We ran WC on V₂MgSr₂O₈ (R-3m, No. 166) (remark: doubtful: it includes the strain energy of another functional's geometry) and found that its mixing enthalpy with respect to R-3m Sr₃V₂O₈ and R-3m Mg₃V₂O₈ is 91.25 meV/atom.
We ran r2SCAN+rVV10 on Al_Si in Sc₃Si₂ (P4/mbm, No. 127) (substitution level 1/12) and found that its substitutional energy is 1.19 eV.
We ran r²SCAN on Zn₄Ag (C2/m, No. 12) and found that its shortest interatomic distance is 2.682 Å.
We ran r2SCAN+rVV10 on Bi_Hf in tetragonal perovskite HfSrO₃ (substitution level 1/8) (remark: doubtful: the moment doesn't fit the electron count, so bands are partly filled on this k-mesh) and found that its calculated maximum bandgap in the neighbourhood of the Fermi energy is 2.033 eV and its calculated E_gap (HOMO-LUMO) is 0.000 eV. In the lab, undoped HfSrO3 (cubic perovskite, Pm-3m) shows a band gap of 6.1 eV.
When AlCo (P2₁3, No. 198) is calculated with PBEsol+SOC, the calculated VBM–CBM gap is 0.00 eV. When AlCo (Pm-3m) is measured, the band gap is 0 eV (metallic, no gap).
We ran PBEsol on Co₄Ir₃ (I4/mmm, No. 139) (remark: doubtful: it relaxed to a cell whose proportions differ from the given one's by over 8%) and found that its calculated VBM–CBM gap is 0.00 eV.
We ran r²SCAN on RhCsSe₂ (P-3m1, No. 164) and found that its hole conductivity effective mass (directional harmonic mean) is 1.238 mₑ.
We ran HSE06 on the Ti₂As (001) surface (Pnma, No. 62) (slab thickness = 4.1 Å) (remark: doubtful: it includes the strain energy of another functional's geometry) and found that its surface energy per unit area is 1.98 J/m².
We ran r²SCAN on Au8In (C2/m) and found that its minimum optical phonon frequency ω_min at the Γ point (imaginary modes negative) is 45.27 cm^-1.
When the SnIn₃ (100) surface (I4/mmm, No. 139) (slab thickness = 9.4 Å) is calculated with r²SCAN, the surface energy per unit area is 0.40 J/m².
We ran HSE06 on neutral V_Ti in Ti₂Mg₂CaO₇ (Imm2, No. 44) (24-atom simulation cell) and found that its calculated maximum bandgap in the neighbourhood of the Fermi energy is 1.429 eV, its calculated E_gap (HOMO-LUMO) is 1.364 eV, its M_tot per cell is 4 μ_B and its largest single-site spin moment (m_max) is 0.878 μ_B.
We ran rVV10 on Sb_S in Se₂S (C2, No. 5) (substitution level 1/18) and found that its calculated maximum bandgap in the neighbourhood of the Fermi energy is 0.401 eV and its calculated E_gap (HOMO-LUMO) is 0.000 eV.
We ran LDA on neutral S_Mo (site 2 of 3) in Mo₂STe₃ (P-6m2, No. 187) (36-atom simulation cell) and found that its calculated E_gap (HOMO-LUMO) is 0.000 eV.
We ran TM on neutral Ga_Rh in GaRh₂V (P4/mmm, No. 123) (32-atom cell, μi = μi(pure element)) (remark: doubtful: it includes the strain energy of another functional's geometry) and found that its energy of formation is 0.95 eV.
We ran r²SCAN on the (11-20) surface of Pu2O2S (P-3m1) (7.6 Å film) (remark: doubtful: the cell isn't fully relaxed) and found that its WF is 2.63 eV.
We ran OFR2 on the AuPd₂Hf₂ (110) surface (Cmcm, No. 63) (slab thickness = 9.3 Å) (remark: doubtful: it includes the strain energy of another functional's geometry) and found that its surface energy per unit area is 1.88 J/m².
When the (010) surface of ScMoB2 (Amm2) (4.9 Å film) is calculated with rev-vdW-DF2 (remark: doubtful: it includes the strain energy of another functional's geometry), the surface energy per unit area is 3.36 J/m².
We ran LDA on the Ni₆Pd (11-20) surface (R-3m, No. 166) (slab thickness = 3.8 Å) and found that its N(E) within ~0.2 eV of EF is 1.945 states/eV per atom, its spin polarization P close to the Fermi level is -79.91 % and its largest single-site spin moment (m_max) is 0.863 μ_B.
When the Mo₂BaF₈ (010) surface (Immm, No. 71) (slab thickness = 4.2 Å) is calculated with SevenNet-l3i5 (machine-learned potential) (remark: not the ground state), the surface energy per unit area is 0.10 J/m².
When a neutral In-on-Hf antisite in HfMn4In (F-43m) (24-atom cell, from the pure elements) is calculated with HSE06 (remark: doubtful: it includes the strain energy of another functional's geometry), the energy of formation is 1.15 eV.
When Ti₆O (C2/m, No. 12) is calculated with r²SCAN, the unit cell dimension a is 5.102 Å, the cell length b is 8.837 Å and the lattice parameter c is 4.729 Å.
We ran r²SCAN on KI (Fm-3m, No. 225) and found that its unit cell dimension a is 7.092 Å, its mass per unit volume is 3.091 g/cm^3, its mean NN distance is 3.546 Å and its average distance d_avg from I to the 6 nearest atoms is 3.546 Å. As measured, KI (Fm-3m) has a = 7.05 Å (298 K) and a density of 3.13 g/cm³ (theoretical density).
We ran HSE06 on the (10-10) surface of MgFe2 (P63/mmc) (12.4 Å film) (remark: doubtful: the cells may be in different spin or electronic states, so their differences needn't come from the stated change) and found that its N(E) within ~0.2 eV of EF is 0.301 states/eV per atom, its spin polarization P close to the Fermi level is 9.58 % and its largest single-site spin moment (m_max) is 3.293 μ_B.
We ran optPBE-vdW on the In₃Pt₂La₃ (10-10) surface (P-62m, No. 189) (slab thickness = 13.5 Å) and found that its N(E) within ~0.2 eV of EF is 0.743 states/eV per atom.